First-principles data

LDA predicts that IrCu2Al4 (Cmmm) (remark: without LO-TO splitting) has a top zone-centre optical mode of 399 cm^-1. rVV10 predicts that CuSbF6 (#148) (remark: doubtful: it includes the strain energy of another functional's geometry) has a formation energy of -2.09 eV/atom.